Calculated properties

| Formula | Case | Method | Remark | Distance from W to each of its 4th through 6th closest Al neighbors [angstrom] | W–Al stretching force constant for the 4th to 6th nearest Al atoms [eV/Å²] |
|---|---|---|---|---|---|
| wurtzite aluminum nitride | W_i defect, neutral charge state | GGA-PBEsol | from a small supercell, whose images affect the defect strongly | 2.43 | 8.8 |